OSTe<sub>2</sub>Zn<sub>4</sub> [P-42m] was studied in LDA (remark: doubtful: it includes the strain energy of another functional's geometry), where its excess enthalpy over a mechanical mixture of P-43m Zn<sub>4</sub>OS<sub>3</sub> and P-43m Zn<sub>4</sub>OTe<sub>3</sub> equals 43.96 meV per atom. Within HSE06, OS<sub>2</sub>TeZn<sub>4</sub> [P-42m] (remark: doubtful: it includes the strain energy of another functional's geometry) is found to have an excess enthalpy over a mechanical mixture of P-43m Zn<sub>4</sub>OS<sub>3</sub> and P-43m Zn<sub>4</sub>OTe<sub>3</sub> of 48.29 meV per atom.